Simulation summary

Zn$_{3}$AgTiP$_{4}$ in P-43m, neutral Ti-on-P antisite defect, vs. pure elements, 36 atoms/cell by PET-OMat-S (machine-learned potential) => defect formation energy -2.47 eV